Calculated properties

r2SCAN run on orthorhombic Ca₂Ir₃PtSi₄ (space group C222), Fe_Ir center (4-fold site), sublattice concentration 1/9 finished: ΔE_sub = 1.70 eV
HISS run on monoclinic K₂ZrF₆ (space group C2/c), (110) face, 11.3 Å slab (remark: doubtful: it includes the strain energy of another functional's geometry) finished: specific surface energy = 0.31 J m-2
vdW-DF-C09 run on rhombohedral Te₂Se (space group R3m), atomically thin sheet, thickness of 4 layers finished: calculated VBM–CBM gap = 0.00 eV
vdW-DF3-opt2 run on Sr10Si10O (space group C2/m), neutral N interstitial, 42-atom cell, from the pure elements (remark: doubtful: it includes the strain energy of another functional's geometry) finished: defect formation enthalpy ΔH_f = -1.33 eV
PBEsol run on tetragonal SrRuSn₃ (space group I4mm), (100) face, 4.8 Å slab finished: workfunction = 3.88 eV
AM05 run on ilmenite CdSnO3 (space group R-3), Re substituting for Cd, 1 in 8 (remark: doubtful: it includes the strain energy of another functional's geometry) finished: ΔE_sub = 3.41 eV
r2SCAN+rVV10 run on tetragonal NbW₇ (space group P4/mmm), Hf_Nb center, sublattice concentration 1/4 finished: electronic density of states near the Fermi level (within about 0.4 eV) = 0.375 states/eV per atom
BEEF-vdW run on cubic TiAuZn₂ (space group F-43m), (110) face, 8.8 Å slab finished: workfunction = 4.67 eV
r2SCAN run on tetragonal BaMgGa₃ (space group I-4m2) finished: electronic density of states near the Fermi level (within about 0.4 eV) = 0.323 states/eV per atom
HSE06 run on rhombohedral K₂MnGeF₆ (space group R-3) finished: net magnetic moment μ = 0.50 μB/atom
optB88-vdW run on monoclinic Ca₃Au₉Sn₂ (space group C2/m) finished: electronic density of states near the Fermi level (within about 0.4 eV) = 0.374 states/eV per atom
HSE06 run on Cd2ZnSeTe2 (space group Cmc21), (010) surface, 3.8 Å film finished: mean nearest-neighbour distance = 2.535 angstrom, film thickness t from the outermost nuclear positions = 2.132 angstrom, shortest interatomic distance = 2.387 angstrom